{"compound": "tetragonal N5TaTi4", "space_group": "I4/m", "method": "DFT-r2SCAN", "phonon-limited resistivity at 300 K along the most conductive direction (r2SCAN) [μΩ cm]": 19.97, "r2SCAN electrical resistivity anisotropy ratio (max/min)": 1.31, "phonon-limited resistivity at 77 K from the Ziman formula (r2SCAN) [μΩ cm]": 2.46, "phonon-limited temperature coefficient of resistivity α (r2SCAN, 300 K) [% per K]": 0.406, "Drude relaxation time at 300 K (r2SCAN) [fs]": 3.9, "Drude plasma frequency calculated with r2SCAN [eV]": 7.26}
{"compound": "TbVB4", "space_group": "Cmmm", "method": "DFT-r2SCAN", "phonon-limited resistivity at 300 K along the most conductive direction (r2SCAN) [μΩ cm]": 24.70, "r2SCAN electrical resistivity anisotropy ratio (max/min)": 1.39, "phonon-limited resistivity at 77 K from the Ziman formula (r2SCAN) [μΩ cm]": 2.14, "relative temperature coefficient of the electron-phonon resistivity, d(ln ρ)/dT, at 300 K [% per K]": 0.479, "Drude relaxation time at 300 K (r2SCAN) [fs]": 31.2, "Drude plasma frequency calculated with r2SCAN [eV]": 2.28}
{"compound": "tetragonal Dy2PbPt2", "space_group": "P4/mbm", "method": "DFT-r2SCAN", "phonon-limited resistivity at 300 K along the most conductive direction (r2SCAN) [μΩ cm]": 16.99, "r2SCAN electrical resistivity anisotropy ratio (max/min)": 1.71, "phonon-limited resistivity at 77 K from the Ziman formula (r2SCAN) [μΩ cm]": 5.23, "phonon-limited temperature coefficient of resistivity α (r2SCAN, 300 K) [% per K]": 0.341, "Drude relaxation time at 300 K [fs]": 9.2, "Drude plasma frequency calculated with r2SCAN [eV]": 4.75}
{"compound": "cubic O6PbW2", "space_group": "Fm-3m", "method": "DFT-r2SCAN", "phonon-limited resistivity at 300 K along the most conductive direction (r2SCAN) [μΩ cm]": 10.02, "r2SCAN electrical resistivity anisotropy ratio (max/min)": 1.00, "phonon-limited resistivity at 77 K from the Ziman formula (r2SCAN) [μΩ cm]": 0.89, "phonon-limited temperature coefficient of resistivity α (r2SCAN, 300 K) [% per K]": 0.492, "Drude relaxation time at 300 K [fs]": 18.1, "Drude plasma frequency calculated with r2SCAN [eV]": 5.20}
{"compound": "ScZr2N3", "space_group": "Immm", "method": "DFT-r2SCAN", "phonon-limited resistivity at 300 K along the most conductive direction (r2SCAN) [μΩ cm]": 11.63}
{"compound": "rhombohedral Ta3Ti", "space_group": "R3m", "method": "DFT-r2SCAN", "phonon-limited resistivity at 300 K along the most conductive direction (r2SCAN) [μΩ cm]": 51.18, "r2SCAN electrical resistivity anisotropy ratio (max/min)": 1.65, "phonon-limited resistivity at 77 K from the Ziman formula (r2SCAN) [μΩ cm]": 12.72, "phonon-limited temperature coefficient of resistivity α (r2SCAN, 300 K) [% per K]": 0.352, "Drude relaxation time at 300 K (r2SCAN) [fs]": 3.9, "Drude plasma frequency calculated with r2SCAN [eV]": 4.23}
{"compound": "rhombohedral CNScZr", "space_group": "R3m", "method": "DFT-r2SCAN", "phonon-limited resistivity at 300 K along the most conductive direction (r2SCAN) [μΩ cm]": 44.39, "r2SCAN electrical resistivity anisotropy ratio (max/min)": 1.01, "phonon-limited resistivity at 77 K from the Ziman formula (r2SCAN) [μΩ cm]": 2.20, "relative temperature coefficient of the electron-phonon resistivity, d(ln ρ)/dT, at 300 K [% per K]": 0.481, "Drude relaxation time at 300 K (r2SCAN) [fs]": 23.0, "Drude plasma frequency calculated with r2SCAN [eV]": 2.19}
{"compound": "rhombohedral C5MoTi3V", "space_group": "R3m", "method": "DFT-r2SCAN", "phonon-limited resistivity at 300 K along the most conductive direction (r2SCAN) [μΩ cm]": 47.33, "r2SCAN electrical resistivity anisotropy ratio (max/min)": 1.91, "phonon-limited resistivity at 77 K from the Ziman formula (r2SCAN) [μΩ cm]": 6.16, "phonon-limited temperature coefficient of resistivity α (r2SCAN, 300 K) [% per K]": 0.424, "Drude relaxation time at 300 K (r2SCAN) [fs]": 6.6, "Drude plasma frequency calculated with r2SCAN [eV]": 3.64}
{"compound": "orthorhombic B4MoNi2Ta2Tc", "space_group": "Pmm2", "method": "DFT-r2SCAN", "phonon-limited resistivity at 300 K along the most conductive direction (r2SCAN) [μΩ cm]": 32.74, "r2SCAN electrical resistivity anisotropy ratio (max/min)": 3.39, "phonon-limited resistivity at 77 K from the Ziman formula (r2SCAN) [μΩ cm]": 4.75, "phonon-limited temperature coefficient of resistivity α (r2SCAN, 300 K) [% per K]": 0.420, "Drude relaxation time at 300 K (r2SCAN) [fs]": 13.1, "Drude plasma frequency calculated with r2SCAN [eV]": 2.75}
{"compound": "orthorhombic ordered W0.8125Mo0.1875", "space_group": "Amm2", "method": "DFT-r2SCAN", "phonon-limited resistivity at 300 K along the most conductive direction (r2SCAN) [μΩ cm]": 6.36}
{"compound": "trigonal B4C3ScZr4", "space_group": "P-3m1", "method": "DFT-r2SCAN", "phonon-limited resistivity at 300 K along the most conductive direction (r2SCAN) [μΩ cm]": 13.01, "r2SCAN electrical resistivity anisotropy ratio (max/min)": 1.63, "phonon-limited resistivity at 77 K from the Ziman formula (r2SCAN) [μΩ cm]": 0.62, "relative temperature coefficient of the electron-phonon resistivity, d(ln ρ)/dT, at 300 K [% per K]": 0.527, "Drude relaxation time at 300 K (r2SCAN) [fs]": 29.4, "Drude plasma frequency calculated with r2SCAN [eV]": 3.34}
{"compound": "rhombohedral K2Na2O12Ta3W", "space_group": "R3m", "method": "DFT-r2SCAN", "phonon-limited resistivity at 300 K along the most conductive direction (r2SCAN) [μΩ cm]": 37.17, "r2SCAN electrical resistivity anisotropy ratio (max/min)": 1.16, "phonon-limited resistivity at 77 K from the Ziman formula (r2SCAN) [μΩ cm]": 3.58, "phonon-limited temperature coefficient of resistivity α (r2SCAN, 300 K) [% per K]": 0.446, "Drude relaxation time at 300 K (r2SCAN) [fs]": 14.4, "Drude plasma frequency calculated with r2SCAN [eV]": 2.96}
{"compound": "cubic GaSn7", "space_group": "P-43m", "method": "DFT-r2SCAN", "phonon-limited resistivity at 300 K along the most conductive direction (r2SCAN) [μΩ cm]": 27.96, "r2SCAN electrical resistivity anisotropy ratio (max/min)": 1.00, "phonon-limited resistivity at 77 K from the Ziman formula (r2SCAN) [μΩ cm]": 4.98, "phonon-limited temperature coefficient of resistivity α (r2SCAN, 300 K) [% per K]": 0.354, "Drude relaxation time at 300 K (r2SCAN) [fs]": 13.2, "Drude plasma frequency calculated with r2SCAN [eV]": 3.64}
{"compound": "trigonal Bi3PbTl4", "space_group": "P3m1", "method": "DFT-r2SCAN", "phonon-limited resistivity at 300 K along the most conductive direction (r2SCAN) [μΩ cm]": 139.16, "r2SCAN electrical resistivity anisotropy ratio (max/min)": 1.83, "phonon-limited resistivity at 77 K from the Ziman formula (r2SCAN) [μΩ cm]": 40.62, "phonon-limited temperature coefficient of resistivity α (r2SCAN, 300 K) [% per K]": 0.335, "Drude relaxation time at 300 K (r2SCAN) [fs]": 3.3, "Drude plasma frequency calculated with r2SCAN [eV]": 3.00}
{"compound": "ScTiN2", "space_group": "R-3m", "method": "DFT-r2SCAN", "phonon-limited resistivity at 300 K along the most conductive direction (r2SCAN) [μΩ cm]": 14.61, "r2SCAN electrical resistivity anisotropy ratio (max/min)": 1.07, "phonon-limited resistivity at 77 K from the Ziman formula (r2SCAN) [μΩ cm]": 0.74, "phonon-limited temperature coefficient of resistivity α (r2SCAN, 300 K) [% per K]": 0.489, "Drude relaxation time at 300 K (r2SCAN) [fs]": 9.7, "Drude plasma frequency calculated with r2SCAN [eV]": 5.74}
{"compound": "V3B4", "space_group": "Immm", "method": "DFT-r2SCAN", "phonon-limited resistivity at 300 K along the most conductive direction (r2SCAN) [μΩ cm]": 8.72}
{"compound": "Ti2NbWC4", "space_group": "P2/m", "method": "DFT-r2SCAN", "phonon-limited resistivity at 300 K along the most conductive direction (r2SCAN) [μΩ cm]": 29.71, "r2SCAN electrical resistivity anisotropy ratio (max/min)": 1.29, "phonon-limited resistivity at 77 K from the Ziman formula (r2SCAN) [μΩ cm]": 4.61, "phonon-limited temperature coefficient of resistivity α (r2SCAN, 300 K) [% per K]": 0.415, "Drude relaxation time at 300 K (r2SCAN) [fs]": 4.8, "Drude plasma frequency calculated with r2SCAN [eV]": 5.42}
{"compound": "tetragonal C4HfNNb4", "space_group": "I4/mmm", "method": "DFT-r2SCAN", "phonon-limited resistivity at 300 K along the most conductive direction (r2SCAN) [μΩ cm]": 30.60, "r2SCAN electrical resistivity anisotropy ratio (max/min)": 1.96, "phonon-limited resistivity at 77 K from the Ziman formula (r2SCAN) [μΩ cm]": 4.96, "phonon-limited temperature coefficient of resistivity α (r2SCAN, 300 K) [% per K]": 0.399, "Drude relaxation time at 300 K (r2SCAN) [fs]": 3.1, "Drude plasma frequency calculated with r2SCAN [eV]": 6.56}
{"compound": "NbW3", "space_group": "Fm-3m", "method": "DFT-r2SCAN", "phonon-limited resistivity at 300 K along the most conductive direction (r2SCAN) [μΩ cm]": 4.67, "r2SCAN electrical resistivity anisotropy ratio (max/min)": 1.00, "phonon-limited resistivity at 77 K from the Ziman formula (r2SCAN) [μΩ cm]": 0.59, "phonon-limited temperature coefficient of resistivity α (r2SCAN, 300 K) [% per K]": 0.373, "Drude relaxation time at 300 K (r2SCAN) [fs]": 19.9, "Drude plasma frequency calculated with r2SCAN [eV]": 7.25}
{"compound": "monoclinic HfN6Y5", "space_group": "C2/m", "method": "DFT-r2SCAN", "phonon-limited resistivity at 300 K along the most conductive direction (r2SCAN) [μΩ cm]": 16.51}
{"compound": "PtGa", "space_group": "Pnma", "method": "DFT-r2SCAN", "phonon-limited resistivity at 300 K along the most conductive direction (r2SCAN) [μΩ cm]": 6.58, "r2SCAN electrical resistivity anisotropy ratio (max/min)": 3.53, "phonon-limited electrical resistivity at 77 K from the Ziman formula [μΩ cm]": 1.81, "phonon-limited temperature coefficient of resistivity α (r2SCAN, 300 K) [% per K]": 0.348, "Drude relaxation time at 300 K (r2SCAN) [fs]": 12.5, "Drude plasma frequency calculated with r2SCAN [eV]": 6.57}
{"compound": "cubic Ga2LiNi", "space_group": "Fm-3m", "method": "DFT-r2SCAN", "phonon-limited resistivity at 300 K along the most conductive direction (r2SCAN) [μΩ cm]": 7.17, "r2SCAN electrical resistivity anisotropy ratio (max/min)": 1.00, "phonon-limited resistivity at 77 K from the Ziman formula (r2SCAN) [μΩ cm]": 1.13, "phonon-limited temperature coefficient of resistivity α (r2SCAN, 300 K) [% per K]": 0.365, "Drude relaxation time at 300 K (r2SCAN) [fs]": 12.9, "Drude plasma frequency calculated with r2SCAN [eV]": 7.26}
{"compound": "NiRh3Be16Al4", "space_group": "P-43m", "method": "DFT-r2SCAN", "phonon-limited resistivity at 300 K along the most conductive direction (r2SCAN) [μΩ cm]": 41.33, "r2SCAN electrical resistivity anisotropy ratio (max/min)": 1.00, "phonon-limited resistivity at 77 K from the Ziman formula (r2SCAN) [μΩ cm]": 2.84, "relative temperature coefficient of the electron-phonon resistivity, d(ln ρ)/dT, at 300 K [% per K]": 0.501, "Drude relaxation time at 300 K (r2SCAN) [fs]": 18.9, "Drude plasma frequency calculated with r2SCAN [eV]": 2.50}
{"compound": "trigonal Ca3N", "space_group": "P-3m1", "method": "DFT-r2SCAN", "phonon-limited resistivity at 300 K along the most conductive direction (r2SCAN) [μΩ cm]": 5.77, "r2SCAN electrical resistivity anisotropy ratio (max/min)": 53.78, "phonon-limited resistivity at 77 K from the Ziman formula (r2SCAN) [μΩ cm]": 1.17, "phonon-limited temperature coefficient of resistivity α (r2SCAN, 300 K) [% per K]": 0.379, "Drude relaxation time at 300 K (r2SCAN) [fs]": 80.9, "Drude plasma frequency calculated with r2SCAN [eV]": 2.66}